{"formula": "Ta2SnMnO8", "sg": "C2/m", "case": "+2.4% biaxial strain in the (100) plane", "xc": "GGA-PBE", "magnetic moment [μB/atom]": 0.42}
{"formula": "Sr2BiTaO6", "sg": "P4/mmm", "xc": "GGA-PBE", "average volume per atom [A^3/atom]": 15.7}
{"formula": "CuNi4Co3", "sg": "P4mm", "xc": "GGA-PBE", "heat of formation [eV per atom]": 0.03}
{"formula": "HfTi2CN2", "sg": "I4/mmm", "xc": "GGA-PBEsol", "average volume per atom [A^3/atom]": 10.4}